C9H8BrNO2 (P-1, no. 2), at a pressure of 6 GPa / HSE06+D3 / d_max from H to its first coordination shell: 1.085 Å / dilatation ΔV/V: -21.59 %